Computed values

Q: What does r2SCAN+rVV10 with HSE06 band edges give for Cl on O's site in C8H8O2 (P21/c) (site 4e at 0.11 0.05 0.87, in equilibrium with the phases into which the crystal would decompose)?
A: The formation energy with Fermi level in mid gap is 1.61 eV.

Task: estimate the r2SCAN meta-GGA result for a (110) slab of orthorhombic Zr4N (Cmce) (terminated by a half layer of N over 2 Zr).
Answer: tensile surface stress averaged over directions 1.3 N/m

Task: estimate the r2SCAN meta-GGA result for a Zn–Ti defect pair (ZnAl–TiAl) in aluminium nitride.
Answer: transition level above valence band (+1/0) 0.06 eV and transition level above valence band (0/-1) 3.78 eV

Task: estimate the r2SCAN with HSE06 band edges result for a H interstitial (H_{i}) in trigonal Zn4MgS5 (P3m1) (defect formation energy minimized over growth conditions).
Answer: formation energy with Fermi level in mid gap 2.06 eV

Task: estimate the r2SCAN meta-GGA result for a neutral Fe vacancy (VFe) in tetragonal Fe8N (I4/mmm) (8h site at (0.24, 0.24, 0), Fe-rich conditions).
Answer: unrelaxed formation energy 2.19 eV and change of net moment -2.1 μB

Q: What does DD-RSH-CAM give for P on Si's site in Cu2SiSe3 (Cc)?
A: The transition level above valence band (+1/0) is 0.39 eV, the transition level below conduction band (+1/0) is 1.39 eV, the transition level above valence band (0/-1) is 0.84 eV and the transition level below conduction band (0/-1) is 0.94 eV.

Q: What does r2SCAN meta-GGA give for the (101) surface of LaMnIrSi2 (I-4m2) (ending in Mn over Si and, on the other side, ending in La over Ir)?
A: The mean surface energy is 1.61 J/m² and the mean tensile surface stress averaged over directions is 1.0 N/m.

Task: estimate the r2SCAN meta-GGA result for a (100) slab of tetragonal Hg2Pt (P4/mmm) (terminated by a half layer of Hg over PtHg).
Answer: work function 4.36 eV

Task: estimate the r2SCAN meta-GGA result for a (101) slab of tetragonal RhNb (P4/mmm) (terminated by RhNb over RhNb).
Answer: outer atoms move out from slab middle (Nb) -0.10 Å and outer atoms move out from slab middle (Rh) -0.08 Å

Q: What does r2SCAN with HSE06 band edges give for Eu substituting for Hf (EuHf) in OII-hafnium dioxide?
A: The unpaired electrons (charge 0) is 5, the unpaired electrons (charge -1) is 6 and the unpaired electrons (charge -2) is 7.

Q: What does r2SCAN with HSE06 band edges give for As on Ge's site in Ag2GeO3 (P212121)?
A: The transition level above valence band (+1/0) is 1.23 eV and the transition level below conduction band (+1/0) is 0.08 eV.

Task: estimate the HSE06 hybrid DFT result for a (010) slab of wurtz-stannite GaCd2AgSe4 (Pmn21) (terminated by Cd2Se2 over GaSe, from the bulk band edges).
Answer: ionization potential 6.32 eV

Q: What does r2SCAN meta-GGA give for the (010) surface of Mn2Ir (Cmcm) (ending in Mn over Ir)?
A: The outer atoms move out from slab middle (Mn) is 0.15 Å.

Q: What does HSE06 hybrid DFT give for C_{i} diffusion in elemental silicon (q = 0)?
A: The migration barrier (in all three dimensions) is 0.74 eV.

Task: estimate the r2SCAN meta-GGA result for a (001) slab of orthorhombic titanium (Cmcm) (terminated by Ti over Ti).
Answer: surface energy 1.96 J/m²
In experiments on Ti (phase not stated), the mean surface energy is 1.7 J/m² (high temperature, printed temperature unit doubtful).

Task: estimate the r2SCAN with HSE06 band edges result for a Fe interstitial (Fe_{i}) in cubic carbon (Fd-3m).
Answer: emission width at 300 K (hole capture at charge -1) 0.27 eV